Calculated properties

Calculations on BiSbTeSe2 (R3m, #160) with r2SCAN meta-GGA yield a net magnetization of 0.00 μB per atom.

Calculations on KNaLiAs (R3m) (temperature: 300) with Boltzmann equation in PET-MAD, on a structure that the potential relaxed and DFT didn't yield a Tr(κ_L)/3 at 300 K (BTE, ML interatomic potential) of 1.61 W/(m·K), a κ_ph at 300 K along the most thermally conductive direction, from the BTE using a machine learning potential (MLP) of 2.00 W/(m·K), a LTC in the most thermally resistive direction at 300 K from the phonon Boltzmann equation with MLIP force constants of 0.82 W/(m·K), a lattice thermal conductivity anisotropy ratio κ_max/κ_min at 300 K (BTE, machine-learned potential) of 2.44, a mean lattice contribution to the thermal conductivity at 300 K with all elements monoisotopic (Boltzmann equation, machine-learnt potential) of 1.62 W/(m·K) and a mean relative phonon linewidth at 300 K (BTE, machine-learning potential) of 3.93 %.

Calculations on the (010) surface of TbRe4Ge2 (Cmmm) with r2SCAN meta-GGA yield a surface energy per unit area of 1.36 J/m^2.

With r2SCAN+U, we obtain for Cs2Ni2Mo3O12 (P213, #198) an atomic volume of 16.5 A^3/atom.

With r2SCAN meta-GGA, we obtain for GePS (P2221, #17) a shear modulus of 15 GPa and a Young's modulus E of 36 GPa.

Calculations on TlPb6MnFeSi6O21 (R-3) with HSE06 hybrid DFT yield a calculated E_g^dir of 2.98 eV.

Calculations on Ga2PSe (P3m1, #156) with r2SCAN+rVV10 yield a net magnetization of 0.00 μB per atom.

With r2SCAN meta-GGA, we obtain for ZnGa2SnN4 (Pc, #7) a largest principal value of the r2SCAN BTE lattice thermal conductivity tensor at 300 K of 66.70 W/(m·K).

With r2SCAN meta-GGA, we obtain for FeCoNi2 (P42/mmc, #131) a ΔH_f of -0.10 eV atom⁻¹.

With r2SCAN meta-GGA, we obtain for the (011) surface of Co6NiCuB4 (Pm) a surface energy per unit area of 2.57 J/m^2.

With Boltzmann equation in r2SCAN+rVV10, we obtain for VS (Cmcm) a Wigner coherence term as a fraction of the total lattice thermal conductivity at 300 K (r2SCAN, Boltzmann transport) of 1.79 % and an average frequency-normalised phonon linewidth at 300 K (Boltzmann transport, r2SCAN) of 0.97 %.

With r2SCAN meta-GGA, we obtain for Ca3(AsO4)2 (P21/c, #14) a ΔH_f of -2.47 eV atom⁻¹. When Ca3(AsO4)2 (R3c) is measured, the formation enthalpy is -3330.5 kJ/mol, or -2.6553 eV/atom (298 K).

Calculations on Al9O12(NO2)F2 (P-1) with r2SCAN+rVV10 yield a shear modulus of 51 GPa and a Young's modulus E of 126 GPa.

Calculations on the (112) surface of Li4Ag2BiSb (P-4m2) with r2SCAN+rVV10 yield a surface energy per unit area of 0.63 J/m^2.

Calculations on LiAgIn2Te4 (I-42m, #121) with HSE06 hybrid DFT yield a calculated E_g^dir of 1.22 eV.

Calculations on AgCuCdAlSe4 (I-4, #82) with r2SCAN+rVV10, for the best-conducting or the mean polarisation yield an energy of the lowest-lying plasmon mode for the most conducting or the mean polarization of 1.42 eV.

Calculations on Zn2PI (Pna21, #33) with r2SCAN+rVV10 yield a net magnetization of 0.00 μB per atom.

Calculations on Rb3As9P2 (Pbcn, #60) with r2SCAN+rVV10 yield a calculated E_g^dir of 1.74 eV.

With r2SCAN meta-GGA, we obtain for the (110) surface of ErHg (Pm-3m) a surface energy per unit area of 1.06 J/m^2.

Calculations on Tm4B6O15 (C2/c, #15) with r2SCAN meta-GGA yield a shear modulus of 90 GPa and a Young's modulus E of 230 GPa.

Calculations on KSbS2 (C2/c, #15) with r2SCAN meta-GGA yield an atomic volume of 29.9 A^3/atom.

With r2SCAN+DMFT at 600 K, paramagnetic, with an assumed rate for phonons, we obtain for CoMoN2 (P63/mmc, #194) (double counting: following, bands: r2scan, kelvin: 600) a ρ_DMFT(600 K) of 172 micro-ohm cm.

With r2SCAN meta-GGA, we obtain for Sr12Nd4O15 (Im-3m, #229) a shear modulus of 60 GPa and a Young's modulus E of 150 GPa.

With r2SCAN meta-GGA, we obtain for the (211) surface of Ru2AlGe (Fm-3m) an E_vac − E_F of 4.51 eV.